Simulation summary

PET-OMAD-S (machine-learned potential) run on Pt4W in I4/m, biaxial ε∥ = -1.2%, (110) plane finished: energy relative to the unstrained cell = 5.454 meV/atom, mean in-plane stress, positive in tension = -4.970 GPa